DFT results

HBr-adsorbed α-quartz SiO2(0001) (0.7 molecules/nm², initially bare with Si–O–Si termination), reaction HBr(g) → HBr(surface, split or whole), 1.44 nm² cell by HSE06//r2SCAN+rVV10 (remark: not checked against measurements; a rebuilt layer, which a real surface needn't reach) → mean ΔE_rxn from zero up to this coverage -0.64 eV
gas-phase conversion of Sn(CH3)4 to Sn(SiH3)(CH3)3 via silylation by SiH4 with release of CH4 by transition-state theory with Eckart tunneling on CCSD(T)//ωB97X-D3(BJ) (remark: not checked against measurements; its basis overbinds saddles with such heavy atoms, so the barrier is probably too low) → common logarithm of the high-pressure limiting rate coefficient in cm³ molecule⁻¹ s⁻¹ at 100 °C -50.8, common logarithm of the high-pressure limiting rate coefficient in cm³ molecule⁻¹ s⁻¹ at 200 °C -42.7, common logarithm of the high-pressure limiting rate coefficient in cm³ molecule⁻¹ s⁻¹ at 300 °C -37.3, common logarithm of the high-pressure limiting rate coefficient in cm³ molecule⁻¹ s⁻¹ at 400 °C -33.5
the reaction RuCl2(CO)3* + H* → RuCl(CO)3* + HCl* on Ru/Si-terminated CsCl-type RuSi(110) by optB88-vdW//rev-vdW-DF2 (remark: the same calculation in rev-vdW-DF2 missed its lab check) → activation barrier with respect to the separately adsorbed reactants 1.00 eV
reaction Mo((CH3)3CN)2(HN(CH3)2)(N(CH3)2)(NH)* → Mo((CH3)3CN)2(N(CH3)2)(NH)* + HN(CH3)2* on Mo/N-terminated β-Mo2N(001) by rev-vdW-DF2 (remark: this method missed its lab check) → energy barrier for the surface reaction from the adsorbed initial state 0.10 eV
(111) twinning interface in monoclinic ZrO2 by PBEsol (remark: from thin grains and few k-points, so it can be tenths of an eV off; the two grains' band edges are offset, which narrows the gap) → highest occupied level vs. bulk VBM 0.19 eV, energy of the lowest empty state relative to the bulk conduction-band edge 0.14 eV
calcium- and silicon-codoped wurtzite AlN, with 16.7% and 16.7% of cation sites occupied, respectively, (0001) film at +1% biaxial strain, one quasi-random Al32Ca8Si8N48 cell by r2SCAN+rVV10 → cell volume divided by the number of cation sites 22.53 Å³, c/a 1.570, ū (cell-averaged internal parameter) 0.3862, mean in-plane stress (tensile positive) 3.6 GPa
elementary step CF3C(O)CC(CF3)O* + * → CF2C(O)CC(CF3)O* + F* on Ir(211) by rev-vdW-DF2 (remark: not checked against measurements) → reaction energy with each species adsorbed separately -0.31 eV
MgAl2O4 spinel (space group Fd-3m), iron replacing aluminum by DD-RSH-CAM (remark: a further charge may be stable; this method missed its lab check) → upper limit of the stable charge-state range 2 e, lowest stable charge state -1 e
a-HfO2 surface, no adsorbates, etch step SOCl2(g) → Cl (on 1 Hf) + SOCl (on 1 Hf and 1 O) (SOCl2 breaking its S-Cl bond), 1.19 nm² cell by transition-state theory on r2SCAN+rVV10 (remark: not checked against measurements; one patch of a glass that a learned potential made) → log10 of the rate constant (s⁻¹) from the adsorbed state at 25 °C 6.6, log10 of the rate constant (s⁻¹) from the adsorbed state at 250 °C 8.9, log10 of the rate constant (s⁻¹) from the adsorbed state at 600 °C 10.1
clean alpha-Al2O3 (0001), ordered monolayer of the phosphonic acid C2H7O3P (R-PO(OH)2 → RPO3H* + H*, R = ethyl, H* on a surface anion), 3.41 molecules per nm², 2 per cell by rev-vdW-DF2 (remark: this kind of calculation missed its lab check; such changes were mostly too negative; protons moved, so the layer isn't quite the equation's product; includes a rearrangement of the surface) → Φ_coated − Φ_uncoated (step in E_vac at zero band bending) -0.82 eV
gaseous Ir(NMe2)2, name: bis(dimethylamido)iridium by B2GP-PLYP-D3(BJ)//ωB97X-D3(BJ) (remark: not checked against measurements) → ionisation energy (vertical) 7.63 eV, EA_v 1.04 eV, adiabatic electron affinity 1.12 eV, anion VDE 1.09 eV
HfCl4 adsorbed on TiN(111), with a full layer of O in the places of the next N, coverage 1.08 per nm², reacted: split into HfCl3 (on O) and Cl (on Ti), 1 Hf-Cl bond opened by rev-vdW-DF2 (remark: not checked against measurements; an idealized termination; other products may be lower) → ΔE_ads, reactive, from the gas phase (exothermic < 0) -1.37 eV
bare rutile-phase TiO2 (110) substrate, surface Ti atom (bonded to 5 O, and to N of the adsorbate; 1.1 Å below the adsorbate-free surface's top heavy atom) beside the adsorbed product of the step Hf(NMe2)4 → Hf(NMe2)3* + NMe2*, coverage 0.87 per nm² by HSE06 ΔSCF on r2SCAN+rVV10 geometries (remark: its lab check passed, but had no case like this; the product may have lower forms; less sure, as electrons probably drifted into a level that the hole pulls down; less sure for a transition metal in a compound) → E_B(Ti 2p3/2) − E_B(substrate Ti 2p3/2) 0.06 eV
otherwise clean Ge(001)-2×1, reaction SiH2Cl* → SiH2* + Cl* (decomposition of an adsorbed fragment; the group's Cl moves to a surface Ge atom that is three or more bonds from its site, and its Si atom bonds to a surface Ge atom that is two bonds from its site) at the two atoms of one dimer (Ge-SiH2Cl and Sn-Cl), 2.56 nm² cell by r2SCAN+rVV10 (remark: other bonds change too) → ZPE correction to the barrier -0.03 eV
gaseous YHEt2, name: diethylhydridoyttrium by binary-encounter-Bethe (BEB) theory on Hartree-Fock orbitals with an ωB97M-V threshold (remark: not checked against measurements; Hartree-Fock's electronic state may differ from DFT's) → electron collisional ionisation rate coefficient in a Maxwellian plasma with kT_e = 2 eV 1.1e-15 m³/s, electron collisional ionisation rate coefficient in a Maxwellian plasma with kT_e = 3 eV 6.3e-15 m³/s, electron collisional ionisation rate coefficient in a Maxwellian plasma with kT_e = 5 eV 3.2e-14 m³/s, electron collisional ionisation rate coefficient in a Maxwellian plasma with kT_e = 10 eV 1.4e-13 m³/s
CNH* dissociation into NH* and C* on the Si-terminated PtSi(011) surface (lattice parameters b < a < c) by rev-vdW-DF2 (remark: not checked against measurements; the surface itself rearranges) → reaction energy with each species adsorbed separately 0.92 eV